formula	space group	case	method	remark	result
Na5ReO6	C2/m	magnesium on the sodium site (site 1 of 3), 20% Mg-doped	DFT (PBE)	-	M_tot per cell 1 Bohr magnetons
ordered Co2Si0.5Ge0.5	Pmc21	-	DFT (PBEsol)	-	calculated band gap 0.00 eV
CeMn2Ge2	I4/mmm	neutral Ce-on-Mn antisite, 25-atom cell	DFT (PBEsol)	doubtful	spin polarization near E_F -15.63 %; M_tot per cell 16.74 Bohr magnetons
ordered PbSe0.8Te0.2	C2/m	-	DFT (PBEsol)	-	calculated widest band gap in the vicinity of the Fermi level 0.261 eV; calculated HOMO-LUMO gap 0.261 eV